Simulation summary

According to Meep, on r2SCAN+rVV10, ThTc3C (Pm-3m) has a wire-grid PER at 365 nm of 59.1 dB and a wire-grid polarizer transmittance at 365 nm of 59 %.
At the Meep, on r2SCAN+U with the gap of HSE06 level, orthorhombic NiPd3O6 (Pbam) shows a wire-grid PER at 365 nm of 33.7 dB and a wire-grid polarizer transmittance at 365 nm of 64 %.
According to Meep, on r2SCAN with the gap of HSE06, cubic ordered Hf0.75Ti0.25NiGe (P-43m) (gap: HSE06, wavelength: 365, period: 100, width: 30, height: 130) has a wire-grid PER at 365 nm of 52.7 dB and a wire-grid polarizer transmittance at 365 nm of 63 %.
At the Meep, on r2SCAN with the gap of HSE06 level, orthorhombic Hf3Ni3AlGeAs (C2221) (remark: a lower bound) shows a wire-grid PER at 365 nm of 67.6 dB.
At the Meep, on r2SCAN+U with the gap of HSE06 level, Ruddlesden–Popper Sr3V2O7 shows a wire-grid PER at 365 nm of 0.2 dB and a wire-grid polarizer transmittance at 365 nm of 96 %.
According to Meep, on r2SCAN+U with the gap of HSE06, monoclinic WO2 has a wire-grid PER at 365 nm of 14.2 dB and a wire-grid polarizer transmittance at 365 nm of 74 %.
According to Meep, on r2SCAN with the gap of HSE06, monoclinic Bi2O2Te (C2/m) has a wire-grid PER at 365 nm of 39.8 dB and a wire-grid polarizer transmittance at 365 nm of 62 %.
At the Meep, on r2SCAN level, tetragonal Ti2TaRe3 (P4/mmm) shows a wire-grid PER at 365 nm of 55.2 dB and a wire-grid polarizer transmittance at 365 nm of 57 %.
At the Meep, on r2SCAN+rVV10 with the gap of G0W0@r2SCAN level, trigonal Pb3Se2S (P-3m1) (gap: G0W0, wavelength: 365, period: 100, width: 30, height: 150) shows a wire-grid PER at 365 nm of 46.8 dB and a wire-grid polarizer transmittance at 365 nm of 61 %.
According to an index that was given by hand, tetragonal CaPb4Se5 (I4/m) (gap: HSE06, wavelength: 365, period: 100, width: 30, height: 150) (remark: a lower bound, with an index that was given by hand) has a wire-grid PER at 365 nm of 67.6 dB.
At the Meep, on r2SCAN+U with the gap of HSE06 level, Rh2WO6 (P321) shows a wire-grid PER at 365 nm of 22.4 dB and a wire-grid polarizer transmittance at 365 nm of 69 %.
At the Meep, on r2SCAN with the gap of HSE06 level, SrCaMg4BiSb3 (P21/m) shows a wire-grid PER at 365 nm of 50.8 dB and a wire-grid polarizer transmittance at 365 nm of 60 %.
At the Meep, on r2SCAN level, ScTa3O6 (R-3) shows a wire-grid PER at 365 nm of 11.3 dB and a wire-grid polarizer transmittance at 365 nm of 67 %.
At the Meep, on r2SCAN level, hexagonal Sc3Os3Ge2Si (P-62m) shows a wire-grid PER at 365 nm of 49.4 dB and a wire-grid polarizer transmittance at 365 nm of 60 %.
At the Meep, on r2SCAN+rVV10 level, tetragonal Ga8Bi3Sb5 (P-4) shows a wire-grid PER at 365 nm of 66.5 dB and a wire-grid polarizer transmittance at 365 nm of 57 %.
At the Meep, on r2SCAN level, orthorhombic HfZrO (Cmmm) shows a wire-grid PER at 365 nm of 29.0 dB and a wire-grid polarizer transmittance at 365 nm of 65 %.
At the Meep, on r2SCAN with the gap of HSE06 level, tetragonal Li8CuAg2AuSb4 (I-42m) (gap: HSE06, wavelength: 365, period: 100, width: 30, height: 150) shows a wire-grid PER at 365 nm of 54.6 dB and a wire-grid polarizer transmittance at 365 nm of 58 %.
According to Meep, on r2SCAN with the gap of HSE06, monoclinic Ca3Al2Sb4 (C2/c) has a wire-grid PER at 365 nm of 48.2 dB and a wire-grid polarizer transmittance at 365 nm of 60 %.
At the Meep, on r2SCAN+rVV10 level, orthorhombic Ru2Te5 (Pbcn) shows a wire-grid PER at 365 nm of 43.2 dB and a wire-grid polarizer transmittance at 365 nm of 63 %.
At the Meep, on PBEsol level, tetragonal TaGeAs (P4/nmm) (gap: HSE06, wavelength: 365, period: 100, width: 30, height: 150) shows a wire-grid PER at 365 nm of 51.6 dB and a wire-grid polarizer transmittance at 365 nm of 58 %.
At the Meep, on r2SCAN level, TaV2Si6 (C222) (gap: HSE06, wavelength: 365, period: 100, width: 30, height: 150) shows a wire-grid PER at 365 nm of 46.5 dB and a wire-grid polarizer transmittance at 365 nm of 58 %.
At the Meep, on r2SCAN level, Zr6Al2N (Fm-3m) shows a wire-grid PER at 365 nm of 28.2 dB and a wire-grid polarizer transmittance at 365 nm of 66 %.
According to Meep, on r2SCAN, cubic Dy3PbC (Pm-3m) has a wire-grid PER at 365 nm of 37.7 dB and a wire-grid polarizer transmittance at 365 nm of 63 %.
At the Meep, on r2SCAN level, Ru3OsGa4Al4 (P4mm) (remark: a lower bound) shows a wire-grid PER at 365 nm of 67.6 dB.